First-principles data

Q: What does ωB97X-D3(BJ) give for gaseous W(PF3)⁺ (sextet, cation of: (trifluorophosphine)tungsten)?
A: The internuclear separation R(W–P) is 2.409 angstrom.

Q: What does r2SCAN meta-GGA give for a pair of substitutional W and P atoms on the Cu sublattice of Cu (space group Fm-3m, cubic) (108-atom host supercell)?
A: The W–P separation in the most stable configuration found is 2.44 angstrom.

Task: estimate the ωB97X-D3(BJ) result for gaseous W(PF3)2 (name: bis(trifluorophosphine)tungsten).
Answer: distance between the central W atom and a coordinating P atom 2.208 angstrom and ∠P–W–P 79 °